Computed values

Formula; Space group; Functional; Unscreened plasma energy of free electrons [eV]; Least unscreened plasma energy over polarisations [eV]; Lowest plasmon [eV]; Sunlight absorbed by an opaque piece [%]; Daylight through a 10 nm film [%]; Width of hyperbolic range [eV]
La4Pd3Bi8; P-4m2; r2SCAN+rVV10; 3.64; 1.46; 12.41; 41; 38; 0.00